First-principles data

formula	symmetry	functional	result
CrK2Br6	No. 225	HSE06 hybrid DFT	size of the largest magnetic moment inside any chromium atomic sphere 2.88 μ_B
Chevrel phase Mo6CaSe8	-	r2SCAN meta-GGA	wavelength of the reflectance dip 460 nm; minimum reflectance of the dip 37 %
C7H7NS5	No. 14	r2SCAN+rVV10	average net Bader charge per C atom -0.07 e; average net Bader charge per H atom 0.09 e; average net Bader charge per N atom -1.33 e; average net Bader charge per S atom 0.24 e
SnVP2O8	No. 11	r2SCAN+U	first-order pressure coefficient of the electronic gap 2.9 meV/GPa; calculated bandgap volume deformation potential αV -0.16 eV; calculated change in the smallest direct energy gap per unit volumetric strain -0.13 eV; logarithmic derivative of the magnetic moment with respect to volume -0.01; bulk modulus B 54.6 GPa
GaHgNaBr4	No. 12	r2SCAN+rVV10	E_f -0.98 eV/atom
Cd2Ge3O8	C2/m	r2SCAN meta-GGA	shear elastic modulus 55.7 GPa; modulus of elasticity in tension 150 GPa; Poisson's ratio (μ) 0.35; D_calc 6.41 g/cm^3; bulk modulus B 163 GPa; universal elastic anisotropy (AU) 2.1
Si19Te8	No. 161	r2SCAN meta-GGA	average net Bader charge per Si atom 0.23 e; average net Bader charge per Te atom -0.54 e
Rh2Ni2ZrHf2As4	No. 6	r2SCAN meta-GGA	electric field gradient (EFG) Vzz at zirconium nuclei -1.55 ×10²¹ V/m²; electric field gradient asymmetry η at the zirconium nucleus 0.23; modulus of the zirconium nuclear quadrupole coupling e²Qq/h 6.58 MHz; max. NQR freq. (Zr) 1.96 MHz